crystal  space group  system  method  remark  result
TiNbCo4Ag2  P-4m2  -  r²SCAN  doubtful  unit-cell parameter a 3.708 Å; cell length c 7.837 Å
Pt2Sn5  R-3m  -  r²SCAN  -  unit-cell parameter a 4.574 Å; cell length c 27.55 Å; ρ 9.815 g/cm3; mean distance to the closest neighbouring atom 2.796 Å; shortest interatomic distance 2.750 Å
In2S2Se  I41md  -  HSE  -  unit-cell parameter a 7.430 Å; cell length c 11.49 Å
Ga5AlP2Sb4  P1  -  r²SCAN  -  unit-cell parameter a 5.904 Å; lattice parameter b 5.921 Å; cell length c 9.303 Å
ThFeH6  R-3m  lutetium on the thorium site, 1 in 4  GGA-PBEsol  -  unit-cell parameter a 4.353 Å; cell length c 10.66 Å; mean dopant-site bond length (CN = 12) 2.346 Å; per-atom volume change ΔV/V0 -1.675 %
Si7C2Ge5  C2  gallium on the silicon site (site 4 of 4), 1 in 21  r²SCAN  -  unit-cell parameter a 11.59 Å; lattice parameter b 5.235 Å; cell length c 8.169 Å; mean dopant-site bond length (CN = 2) 2.128 Å; per-atom volume change ΔV/V0 0.693 %
Cd3Zn4Te7  R3m  -  r²SCAN  -  unit-cell parameter a 4.447 Å; cell length c 76.89 Å
Y2Cu3Zn4Al  P-4m2  -  r²SCAN  doubtful: the k-mesh, or the interpolation on it, may be too coarse  unit-cell parameter a 3.953 Å; cell length c 10.87 Å
Mg3VO4  Pm-3m  molybdenum on the vanadium site, 1 in 4  r²SCAN  -  unit-cell parameter a 4.250 Å; mean dopant-site bond length (CN = 6) 2.175 Å; per-atom volume change ΔV/V0 1.289 %
Ge4SSe3  -  atomically thin sheet  GGA-PBEsol  -  unit-cell parameter a 7.806 Å; lattice parameter b 8.116 Å; thickness excluding van der Waals radii 2.636 Å
NbWV2S8  Pmm2  -  rVV10  -  unit-cell parameter a 3.259 Å; lattice parameter b 12.19 Å; cell length c 5.647 Å
BaSrGe2  Pmc21  K substituting for Ba, 1 in 8  r²SCAN  -  unit-cell parameter a 4.211 Å; lattice parameter b 6.338 Å; cell length c 9.202 Å; mean dopant-site bond length (CN = 15) 3.784 Å; per-atom volume change ΔV/V0 -0.224 %